Calculated properties

We ran a mean-field microkinetic model on optB88-vdW//rev-vdW-DF2 (worse than guessing on published processes) on thermal ALD growth of RuAl (RuO4 → AlH3(N(CH3)3)) on RuAl(110) with mixed Al/Ru termination (doses: 10 Pa for 2 s then 100 Pa for 10 s, with 5 s purges) (remark: this model missed its lab check; saturation is unsure, as dense layers rebuild the surface; the cycles deposit an excess of the co-reactant's metal, with solid Al2O3 favoured; the co-reactant alone keeps depositing its own metal) and found that its net per-cycle Al growth at 200 °C is 110 atoms/nm², its net per-cycle Ru growth at 200 °C is 0.00 atoms/nm², its net per-cycle Al growth at 300 °C is 2.1e+06 atoms/nm² and its net per-cycle Ru growth at 300 °C is 0.14 atoms/nm².

We ran a mean-field microkinetic model on r2SCAN+rVV10//rev-vdW-DF2 (worse than guessing on published processes) on thermally activated (plasma-free) ALD of Ni2Al3 on Ni2Al3(10-11) with Al termination, exposures in the order Ni(PF3)4, Al(CH3)3, H2 (doses: 10 Pa for 2 s then 100 Pa for 10 s then 100 Pa for 10 s, with 5 s purges) (remark: this model missed its lab check; saturation is unsure, as dense layers rebuild the surface; the cycles deposit an excess of the co-reactant's metal, with solid C favoured; the co-reactant alone keeps depositing its own metal) and found that its net per-cycle Al growth at 400 °C is 69 atoms/nm² and its net per-cycle Ni growth at 400 °C is 0.00 atoms/nm².

We ran a mean-field microkinetic model on optB88-vdW//rev-vdW-DF2 (worse than guessing on published processes) on thermal ALD of CuAl2 on Al/Cu-terminated θ-CuAl2(101) from [Cu(iPr-amd)]2, then Al(C2H5)3 (doses: 10 Pa for 2 s then 100 Pa for 10 s, with 5 s purges, iPr-amd: N,N'-diisopropylacetamidinate) (remark: this model missed its lab check; growth from the precursor alone may be false; the precursor already loosens a ligand as it lands; the model has no sink for the precursor's carbon, so any that stays limits growth; saturation is unsure, as dense layers rebuild the surface; growth, off the film's composition, with solid C favoured; the co-reactant alone keeps depositing its own metal; not yet steady) and found that its net per-cycle Al growth at 300 °C is 0.32 atoms/nm² and its net per-cycle Cu growth at 300 °C is 0.83 atoms/nm².